Simulation summary

aminated monoclinic HfO2 (001), bearing 3.8 bridging NH2 per nm² and 3.8 bridging OH per nm², etch step *Hf + *NH2 + HF(g) + H2O(g) → *Hf-F + H2O(g) + NH3(g) (HF turning NH2 into NH3, with H2O as the proton's relay), surface area of 1.06 nm² per cell; ωB97M-V//r2SCAN+rVV10 (remark: not checked against measurements; a better way to the gas may need less; the surface is metastable, as it has a lower form); overall barrier including desorption (largest rise from any state to a later one): 1.85 eV
O out-diffusion at the Ir(111) surface, O adlayer at 5.2 at./nm² (3 at./cell), only the most weakly held atom starting below the surface, from its energetically preferred site within a depth of 2.15 Å to its preferred surface site; rev-vdW-DF2 (remark: not checked against measurements); overall ΔE‡ (no ZPE correction): 0.31 eV
amorphous SiO2 with 4.1 OH per nm², etch step (*O)Si(OH)3 + H2O(g) → *OH + Si(OH)4(g) (H2O breaking the last Si-O back bond; once the site has reacted with 2 H2O), at the Si that starts bonded to O at 1.61, O at 1.61, O at 1.63 and O at 1.65 Å, whose 1.63 Å bond breaks, 1.45 nm² cell; RPBE//r2SCAN+rVV10 (remark: r2SCAN+rVV10 missed its lab check on barriers; a better way to the gas may need less; one patch of a glass that a learned potential made; one site of one small amorphous model; the surface is metastable, as it has a lower form); overall energy barrier (largest increase from any state to a subsequent one, including desorption): 2.04 eV
Ru(0001) with 1.0 Br per nm² on its terrace, etch step *RuBr + *Br → RuBr2(g) (the Ru is an adatom, and takes Br from the terrace), 1.01 nm² cell; RPBE//r2SCAN+rVV10 (remark: not checked against measurements; a higher saddle may lie on the way; the open-shell product is less sure); overall barrier including desorption (largest rise from any state to a later one): 3.78 eV
Mo(110) with 3.6 I per nm² on its terrace, etch step *MoI3 + *I → MoI4(g) (the Mo is an adatom, and takes I from the terrace), 1.12 nm² cell; rev-vdW-DF2//r2SCAN+rVV10 (remark: not checked against measurements; the open-shell product is less sure); overall barrier including desorption (largest rise from any state to a later one): 6.74 eV
H-terminated Si(111) with one H per top-layer Si atom, etch step (*Si)SiHCl2 + H(g) → *Si• + SiH2Cl2(g) (H• breaking the last Si-Si back bond), surface area of 1.15 nm² per cell; HSE06-D3(BJ)//r2SCAN+rVV10 with a CCSD(T) cluster correction (remark: this method missed its lab check on barriers; no saddle was found; semilocal DFT tends to lower or remove radicals' barriers); overall barrier including desorption (largest rise from any state to a later one): 0.34 eV